DFT results

P replacing Mo at the coincidence heterointerface of the tetragonal polymorph of MoSi2, (110) face, and the Ti-terminated (111) face of TiN, one solute atom per 0.71 nm², matched at 4:9 surface cells, rotated by 0.1°, TiN strained by 0.9% and 0.6% / DFT-r2SCAN (remark: not checked against measurements; an idealized interface, with no sites tried inside the TiN; the conductor would break within itself first) / free surface segregation energy, bulk MoSi2 substitutional site → MoSi2 fracture surface (negative when surface-bound): -4.50 eV
S substituting for Mo at the tetragonal MoSi2(110)/Ta-terminated WC-type TaN(0001) coincidence interface, one solute atom per 0.71 nm², matched at 4:9 surface cells, rotated by 0.1°, TaN strained by 2.8% and 2.5% / DFT-r2SCAN (remark: not checked against measurements; an idealized interface, with no sites tried inside the TaN; the host has moments that may be an artifact; the conductor would break within itself first) / impurity segregation energy to the cleaved TaN face from substitutional solution in bulk MoSi2 (negative favours segregation): -8.28 eV